We ran MACE-MPA-0 (machine-learned potential) on CaCdNb4O12 (C2/m) (remark: doubtful: the cell and its end members may not have kept one structure) and found that its energy of mixing from CaNb2O6 and CdNb2O6 in the P-31m structure is 1.467 meV/atom.